Task: estimate the PET-OMAD-S (machine-learned potential) result for a (1 0 0)-oriented CdHg2Zn2Se5 surface (space group No. 44) (d_slab = 4.2 Å).
Answer: surface energy 0.24 J m-2

Q: What does BEEF-vdW give for Ca2MnSnSe4 (space group No. 10)?
A: The largest single-site spin moment (m_max) is 4.402 μ_B.

Task: estimate the optB88-vdW result for a neutral B interstitial in Au2Ag3 (space group C2/m) (30-atom cell, Ag-rich) (remark: doubtful: it includes the strain energy of another functional's geometry).
Answer: formation enthalpy 2.23 eV

Q: What does HSE06 give for a neutral Rb-site vacancy in RbHg2InTe4 (space group No. 23) (32-atom supercell, referenced to the pure elements) (remark: doubtful: it includes the strain energy of another functional's geometry)?
A: The formation enthalpy is 3.83 eV.